First-principles data

We ran optB88-vdW on rev-vdW-DF2 geometries on an ordered monolayer of the carboxylic acid C13H23F3O2 (R-COOH → RCOO* + H*, R = 12,12,12-trifluorododecyl, H* on a surface anion) on bare monoclinic ZrO₂(-111) substrate (packing density 4.51 molecules/nm², 2 per supercell) (remark: not checked against measurements) and found that its per-molecule reaction energy ΔEr (from the uncoated surface and gaseous reactant, ΔEr < 0 favorable) is -3.20 eV.
We ran optB88-vdW on rev-vdW-DF2 geometries on an ordered monolayer of the phosphonic acid C6H2F5O3P (R-PO(OH)2 → RPO3H* + H*, R = pentafluorophenyl, H* on a surface anion) on clean GaN(10-10) surface (packing density 2.43 molecules/nm², 2 per supercell) (remark: not checked against measurements; protons moved, so the layer isn't quite the equation's product) and found that its per-molecule reaction energy ΔEr (from the uncoated surface and gaseous reactant, ΔEr < 0 favorable) is -5.75 eV.
We ran optB88-vdW on rev-vdW-DF2 geometries on an ordered monolayer of the aminosilane C15H36N2Si (O-H* + R-SiMe2(NMe2) → O-SiMe2R* + HNMe2, R = 11-aminoundecyl) on hydroxylated α-Al₂O₃(0001) surface with 15.3 bridging OH groups per nm² (packing density 3.41 molecules/nm², 2 per supercell) (remark: not checked against measurements) and found that its per-molecule reaction energy ΔEr (from the uncoated surface and gaseous reactant, ΔEr < 0 favorable) is -0.64 eV.
When an ordered monolayer of the alkyne C6H10 (R-C≡CH → RCC* + ½ H2, R = butyl) on clean Al(111) (packing density 4.84 molecules/nm², 1 per supercell) is calculated with r2SCAN+rVV10 on rev-vdW-DF2 geometries (remark: not checked against measurements; a thicker slab binds a little more weakly), the per-molecule reaction energy ΔEr (from the uncoated surface and gaseous reactant, ΔEr < 0 favorable) is -0.69 eV.